Simulation summary

With isotropic Eliashberg theory in r²SCAN, we obtain for L12 Al3Sc a T_c (isotropic Migdal–Eliashberg) of 0.0 K. With isotropic Eliashberg theory in r²SCAN, we obtain for Ba2CuRh (space group P63/mmc) a T_c (isotropic Migdal–Eliashberg) of 0.0 K. With isotropic Eliashberg theory in r²SCAN, we obtain for Al5Ti4 (space group I4/mmm) a T_c (isotropic Migdal–Eliashberg) of 2.6 K.